Computed values

HgIn$_7$ in Fm-3m was studied in HSE12s, where its calculated VBM–CBM gap equals 0.0 eV.
IrNi$_4$Ag in P3m1 was studied in HISS, where its calculated VBM–CBM gap equals 0.0 eV.
Within B3PW91, Cs$_2$TeO$_2$F$_4$ in I4/mmm (under an applied pressure of 2 GPa) is found to have a calculated VBM–CBM gap of 5.6 eV.
Ti2PSb in P63/mmc (+2% uniaxial strain along [11-20], other dimensions held) was studied in r2SCAN meta-GGA, where its calculated VBM–CBM gap equals 0.0 eV.
Within OFR2, Ta$_2$TiSi$_2$C$_5$ in P3m1 (under an applied pressure of 5 GPa) is found to have a calculated VBM–CBM gap of 0.0 eV.
Within BLYP, Ba$_4$BiO$_6$ in R-3c (-2.4% equibiaxial strain in (10-10)) is found to have a calculated VBM–CBM gap of 0.0 eV.
Within HSE06 hybrid DFT, MgPd$_3$Cu$_2$ in P-3m1 (+4.5% equibiaxial strain in (10-10)) is found to have a calculated VBM–CBM gap of 0.0 eV.
Within r2SCAN+D3(BJ), CdI2-type silicon disulfide is found to have a calculated VBM–CBM gap of 1.7 eV.
GdVO4 in I41/amd (+1.5% biaxial strain in the (100) plane) was studied in DD-RSH-CAM, where its calculated VBM–CBM gap equals 5.8 eV.
Within r2SCANh, MgCdHg$_2$Se$_4$ in P3m1 (-3% equibiaxial strain in (0001)) is found to have a calculated VBM–CBM gap of 0.5 eV.
Ti$_2$PtNiSi$_2$ in R3m (uniaxial strain ε = -1.2% along [11-20]) was studied in LAK, where its calculated VBM–CBM gap equals 1.0 eV.
TiCo$_4$Al$_3$ in I4/mmm (under an applied pressure of 9 GPa) was studied in MGGAC, where its calculated VBM–CBM gap equals 0.0 eV.
Within M06-SX, chalcopyrite cadmium germanium phosphide in I-42d (+3% equibiaxial strain in (001)) is found to have a calculated VBM–CBM gap of 1.5 eV. When unstrained CdGeP2 (chalcopyrite, I-42d) is measured, the band gap is 1.8 eV (298 K).
LiSb3O4Br2 in Amm2 (+2% biaxial strain in the (100) plane, other dimensions held) was studied in r2SCAN+D4+SOC, where its calculated VBM–CBM gap equals 1.9 eV.
In3Ga4AlP8 in Pm was studied in TASK, where its calculated VBM–CBM gap equals 1.8 eV.
Within r2SCAN meta-GGA, Tl$_2$VSCl$_5$ in I4mm is found to have a calculated VBM–CBM gap of 0.9 eV.
SnPbCd$_2$Br$_4$I$_4$ in P-1 (+2.25% equibiaxial strain in (100)) was studied in HSE06 hybrid DFT, where its calculated VBM–CBM gap equals 2.9 eV.
ScCo$_2$TaO$_6$ in R3 was studied in HSE06 hybrid DFT (remark: doubtful: the cells may be in different spin or electronic states, so their differences needn't come from the stated change), where its calculated VBM–CBM gap equals 1.4 eV.
Ca$_4$N$_2$Se in Cmcm was studied in HSE06 hybrid DFT, where its calculated VBM–CBM gap equals 1.8 eV.
monoclinic C12H8AgN5O3 in C2 (external pressure of 4 GPa) was studied in HISS, where its calculated VBM–CBM gap equals 3.4 eV.
Within SCAN, Tl2GeClBr5 in I4mm is found to have a calculated VBM–CBM gap of 1.2 eV.
Within HSE06 hybrid DFT, 1:2 ordered perovskite barium magnesium tantalate (under an applied pressure of 3 GPa) is found to have a calculated VBM–CBM gap of 4.9 eV.
Within r2SCAN+SOC, 2H-ScCuO$_2$ is found to have a calculated VBM–CBM gap of 2.6 eV. Measurements on ScCuO2 (phase not stated) find an optical gap of 3.3 eV.
cobalt(II) sulfide in P6$_3$/mmc was studied in DFT-LDA, where its calculated VBM–CBM gap equals 0.0 eV.